DFT results

According to HSE, α-WO3 (space group P4/nmm, no. 129) has a calculated band gap of 1.76 eV. Measurements on WO3 (phase not stated) find a band gap of 2.8 eV (indirect, approximate).

According to DFT-LDA, tetragonal Rb2Na2SeTe (space group P4mm, no. 99) has a volume of 31.5 Å³ per atom.

According to r²SCAN, monoclinic LuH2S2Cl (space group P21/m, no. 11) has a formation energy of -1.29 eV per atom.

At the N12 level, orthorhombic MnNiO2 (space group Cmmm, no. 65) (cell parameters taken from MgNiO2) shows a density of states within about 0.4 eV of the Fermi level of 0.655 states/eV per atom, a spin polarisation near the Fermi level of 11.28 % and a largest spin moment on one atom of 3.769 μB.